| compound | symmetry | case | theory | remark | electron effective mass [m₀] |
|---|---|---|---|---|---|
| Mg2Cd2S2SeTe | Amm2 | - | LDA | - | 0.15 |
| Ca2ZnTe3 | Immm | - | HSE06 | - | 0.86 |
| LaTaO4 | Pbca | (001) plane strained biaxially by -2.4% | rev-vdW-DF2 | - | 0.54 |
| YCuS2 | P3m1 | - | optB86b-vdW | - | 0.80 |
| Ta3V3N10 | Amm2 | (001) plane strained biaxially by +1% | LAK | doubtful | 1.15 |
| CaMgV2O7 | C2 | - | r2SCAN | - | 2.73 |
| CaF2 | Fm-3m | (110) plane strained biaxially by -3% | HSE06 | - | 0.55 |
| C2N2S3 | Pnma | at 2 GPa | optPBE-vdW | - | 0.76 |